Calculated properties

Hf3Ni2IrGa3 (P-62m); r2SCAN; heat of formation: -0.7 eV per atom
Rh2Cm5O12 (C2/m); r2SCAN; occupation n_2p per O atom: 4.8; normalized first moment of the occupied O 2p projected density of states about E_F: -3.42 eV
K₃Bi₂PuS₆ (C2/m, No. 12); r²SCAN+rVV10; Pu-projected spin moment magnitude from a calculation with spin-orbit coupling: 4.57 μ_B
CeAu₄Zn₂ (I4/mmm, No. 139); r2SCAN; occupation n_3d per Zn atom: 10; normalized first moment of the occupied Zn 3d projected density of states about E_F: -7.66 eV
SrAu₁₀Bi (Pmmm, No. 47); r2SCAN; magnitude of C_Q(Bi): 230 MHz; highest ν_NQR(Bi): 38.4 MHz
CrIr4Ga3 (P4/mmm); r2SCAN; Cr-projected spin moment magnitude from a calculation with spin-orbit coupling: 2.82 μ_B
SrCaNi₂P₂ (P3̄m1, No. 164); r2SCAN; main component V_zz of the EFG tensor at Sr: -5.67 ×10²¹ V/m²; Sr-site field-gradient asymmetry parameter: 0.00; magnitude of C_Q(Sr): 41.8 MHz; highest ν_NQR(Sr): 6.97 MHz; main component V_zz of the EFG tensor at Ca: -1.36 ×10²¹ V/m²; Ca-site field-gradient asymmetry parameter: 0.00
η-Zr₄Pd₂O; r2SCAN; nearest-neighbour bond length d(Zr–O): 2.32 Å; nearest-neighbour bond length d(Zr–Pd): 2.76 Å